Simulation summary

At the BEEF-vdW level, Cd4HgTe5 (I-4m2) (remark: doubtful: it includes the strain energy of another functional's geometry) shows a formation energy of -0.35 eV per atom.
According to N12, Mg2NbIr (F-43m) has a m_h* (harmonic average over directions) of 0.539 m_0.
According to HSE03, a neutral Ca vacancy in CaNiSb2 (P4/nmm) (32-atom cell) has a density of states N(E) averaged over approximately E_F ± 0.4 eV of 0.453 states/eV per atom.
According to r²SCAN, an aluminum-on-gallium substitution (next to 8 Ta) in Ga5Ta6 (P63/mmc) (1 in 20) has an a-axis length of 8.886 Å, a length of lattice vector c of 5.449 Å, a mean dopant–neighbour distance over the 8 closest atoms of 2.782 Å and a change in cell volume per atom of 0.112 %.
According to PET-MAD-S 1.6 (machine-learned potential), Bi3Ti8Hf4Sb (Cm) has a transverse wave speed c_T in a polycrystalline solid of 2.003 km s⁻¹ and an elastic Debye temperature θ_D of 245.2 K.
At the optB88-vdW level, a neutral indium interstitial in Sn2In6AgAu7 (Pmm2) (32-atom cell, from the pure elements) (remark: doubtful: it includes the strain energy of another functional's geometry) shows an E_f of 2.22 eV.
According to PBEsol, Cu2K2Cs8O4TeS (I4/mmm) has a V/N of 33.7 Å3/atom.
At the LDA level, Cu2ScCaGe2 (P-3m1) shows a density of states N(E) averaged over approximately E_F ± 0.4 eV of 0.363 states/eV per atom.
According to r²SCAN, a neutral molybdenum monovacancy (next to 6 S) in a sheet of Mo3S5Te (27-atom cell) (remark: doubtful: the moment doesn't fit the electron count, so bands are partly filled on this k-mesh) has a theoretical largest energy gap near the Fermi level of 0.313 eV and a theoretical gap between the highest occupied and lowest unoccupied levels of 0.000 eV.
According to SevenNet-0 (machine-learned potential), an indium-on-copper substitution in AlCuAg2Se4 (I-4) (1 in 4) has a substitutional energy of -1.62 eV.
At the r²SCAN+D3(BJ) level, the RuLaSbO6 (11-20) surface (P312) (5.3 Å film) shows a maximum site-projected spin moment of 0.857 μ_B.
According to r²SCAN+rVV10, the GaCoTaLi (110) surface (F-43m) (4.1 Å film) has a surface energy σ of 2.23 J/m².
At the r²SCAN+D3(BJ) level, a freestanding sheet of Sn3HfS5Se3 (Pm) (1 layer) shows an electron effective mass of 0.32 m_0.
According to PET-OMAD-S (machine-learned potential), Zn2Ag3La (P63/mmc) has an elastic constant C44 of 23.04 GPa, a Hill-averaged Poisson ratio of 0.398, an isotropic aggregate V_P of 3.393 km s⁻¹, a transverse wave speed c_T in a polycrystalline solid of 1.398 km s⁻¹ and an elastic Debye temperature θ_D of 175.1 K.
According to optB88-vdW, a neutral sulfur interstitial in In2NbTa2S6 (C2) (33-atom cell) has a density of states N(E) averaged over approximately E_F ± 0.4 eV of 0.285 states/eV per atom.
According to HSE06, the Pd2Pt8Rh (100) surface (C2/m) (6.8 Å film) has a density of states N(E) averaged over approximately E_F ± 0.2 eV of 0.715 states/eV per atom.
According to r²SCAN, CuNi2Hf (I4/mmm) has a formation energy of -0.34 eV per atom.
At the mTASK level, Cr substituting for Mn in Mn2Al5 (R-3m) (1 in 8) shows a density of states N(E) averaged over approximately E_F ± 0.4 eV of 0.425 states/eV per atom.
At the PBEsol level, AgAuAl2O4 (P-6m2) shows a frequency of the lowest Γ-point optical mode (negative values denote imaginary frequencies) of 59.89 cm-1, a mean high-frequency relative permittivity of 7.370 and a directionally averaged long-wavelength refractive index of 2.715.
At the r²SCAN level, Cu2ScSi (Cmcm) shows an a-axis length of 3.858 Å, a unit-cell parameter b of 9.463 Å and a length of lattice vector c of 6.348 Å.
According to optPBE-vdW, a (0001) film of Fe7Ni2 (about 7 Å thick ({111} on the underlying cubic axes), with Ru for the outermost Fe) has a theoretical band gap E_g of 0.00 eV.
At the HISS level, a freestanding sheet of ordered InTe0.25Se0.375S0.375 (Cm) (1 layer) shows an electron effective mass of 0.22 m_0.
According to PBEsol, PtNiNa4Se4 (Cm) has an isotropic aggregate V_P of 3.305 km s⁻¹, a transverse wave speed c_T in a polycrystalline solid of 1.680 km s⁻¹ and an elastic Debye temperature θ_D of 201.1 K.
At the MACE-MPA-0 (machine-learned potential) level, NiSc2As (Amm2) shows a V/N of 17.8 Å3/atom.